TiAlN2 in I41/amd, Br trapped at a vacancy of Al, Br next to 6 N and 3 Ti and 1 Al, one Ti atom moved from its own site to a site of Al
functional: r2SCAN+rVV10 on rescaled r2SCAN geometries
remark: not checked against measurements; the small cell strains the interstitial, raising its energy; the lone vacancy reconstructs, with one Ti atom moved from its own site to a site of Al
interstitial Br–vacancy binding energy without zero-point correction (positive = attractive): 2.28 eV
zero-point-corrected vacancy binding energy E_bind of interstitial Br (ZPE from r2SCAN, positive when binding is favorable): 2.28 eV